formula & symmetry & system & method & remark & result & measured \\
\hline
4H-ZnS & P63mc & - & HSE06@PBE & - & calculated energy band gap 3.45 eV & band gap 3.85 eV (4H) \\
tetragonal Pb2BiTaO6 & P4/mmm & - & rSCAN & - & D(E) averaged from about 0.2 eV below to about 0.2 eV above EF 0.178 states/eV per atom & - \\
monoclinic CaZrMn4Si4 & C2/m & - & PET-OMat-S (machine-learned potential) & - & lowest ω_opt(Γ) (< 0 if imaginary) 125.8 cm^-1 & - \\
monoclinic SnZn2SeTe2 & Cm & - & GGA-PBEsol & without LO-TO splitting & highest phonon wavenumber at q = 0 (without LO–TO splitting) 208 cm^-1 & - \\
rhombohedral MoReS4 & R3m & external pressure of 4.5 GPa & vdW-DF-cx & - & cell volume per atom 16.2 Å³/atom & - \\
tetragonal CdSnO2 & P4mm & external pressure of 2 GPa & rev-vdW-DF2 & without LO-TO splitting & highest phonon wavenumber at q = 0 (without LO–TO splitting) 466 cm^-1 & - \\
monoclinic ordered NbAs0.375P0.625 & Cm & (001) in-plane biaxial strain of +2% & PET-OMat-S (machine-learned potential) & - & cell volume per atom 17.2 Å³/atom & - \\
orthorhombic Na3CuO2 & Ibam & (001) in-plane biaxial strain of -2.4% & PBE+D3 & - & calculated direct band gap 1.627 eV & - \\